Simulation summary

Rb₄GaVF₁₂ (space group P3̄m1), -3% uniaxial strain parallel to [0001] by PET-MAD-S 1.6 (machine-learned potential) → energy relative to the unstrained structure 1.009 meV/atom, σ_uniaxial (tensile > 0) -0.656 GPa
Ba₂ZrTiO₆ (space group Amm2), under biaxial strain of -1% in the (100) plane by GGA-PBE → energy relative to the unstrained structure 1.933 meV/atom, avg. in-plane stress (+ = tension) -2.226 GPa
Zr₂Ta₃C₅ (space group R3̄m), -3.6% biaxial (0001) strain at constant perpendicular cell length by MACE-MPA-0 (machine-learned potential) → energy relative to the unstrained structure 80.11 meV/atom, avg. in-plane stress (+ = tension) -32.35 GPa
rock-salt zinc monoxide, under biaxial strain of -1% in the (001) plane by rigid-ion Morse (force field) → energy relative to the unstrained structure 2.122 meV/atom, avg. in-plane stress (+ = tension) -3.862 GPa